Q: What does DFT-r2SCAN give for wurtzite ZnO:Y with 4.17% cation-site substitution and 2.08% of cation sites vacant for charge compensation (stress-free, one Zn45Y2O48 SQS, homogeneous ferroelectric reversal along the path through the layered-hexagonal nonpolar reference) (remark: includes an atom's hop to another site)?
A: The spontaneous polarization (half the charge switched along c) is 84.8 μC/cm².

Q: What does r2SCAN+rVV10 give for polar Pca2₁ orthorhombic Hf0.5Zr0.5O2 ((101) film, +3% biaxial strain, Hf16Zr16O64 SQS cell, homogeneous polarization switching with polar and spacer layers interchanged) (remark: not checked against measurements)?
A: The spontaneous polarization (half the charge switched along c) is 43.1 μC/cm² and the spontaneous polarization (normal to the film) is 30.2 μC/cm².